Calculated properties

| Crystal | System | Functional | Remark | Result |
|---|---|---|---|---|
| O diffusion along the coincidence interface of Ru(0001) with TiN(001) | matched at 16:11 surface cells, rotated by 4.3°, TiN strained by 3.1% and -0.2% | RPBE | the same calculation in r2SCAN missed its lab check; an idealized interface | migration barrier of the interstitial O (along [2-1-10]) 1.38 eV; migration barrier of the interstitial O (along [01-10]) 1.38 eV |
| O diffusion along the coherent interface of Cu(111) with two sheets of h-BN | matched at 1:1 surface cells, rotated by 0°, BN strained by 0.7% and 0.7% | RPBE+D4 | the same calculation in r2SCAN missed its lab check; an idealized interface | migration barrier of the interstitial O (along [-101]) 0.65 eV; migration barrier of the interstitial O (along [1-21]) 0.65 eV |
| O diffusion along the coincidence interface of Ir(111) with Al-terminated α-Al2O3(0001) | matched at 3:1 surface cells, rotated by 30°, Al2O3 strained by -1.1% and -1.1% | DFT (PBEsol) | the same calculation in r2SCAN missed its lab check; an idealized interface; the cell's two interfaces act on each other across the thin layer | migration barrier of the interstitial O (along [-101]) 1.12 eV; migration barrier of the interstitial O (along [1-21]) 1.12 eV |
| oxygen diffusing along a symmetric Σ3 (112)[1-10] tilt grain boundary in BCC niobium | - | RPBE | the same calculation in r2SCAN missed its lab check | migration barrier of the interstitial O (along [1-10]) 1.33 eV; migration barrier of the interstitial O (along [11-1]) 1.31 eV |